Simulation summary

near-interface Si2O≡Si• center with added Cl in HfSiO₄/Si(001), 0.6 Å into the Si from interface 2, the lower (001) face of Si against HfSiO4 by r2SCAN meta-GGA (remark: one site in one model; the site was built around H, so may be tight; a lower structure may be missing; not checked against measurements) -> energy required to remove the Cl atom to a free neutral atom at fixed defect charge 0 3.74 eV, binding energy relative to an isolated Cl atom with the Fermi level at the Si valence band maximum (positive = bound) 3.65 eV, binding energy relative to an isolated Cl atom with the Fermi level at Si midgap (positive = bound) 3.74 eV, energy gained on binding a free chlorine atom when the Fermi level lies at the conduction band minimum of silicon 3.74 eV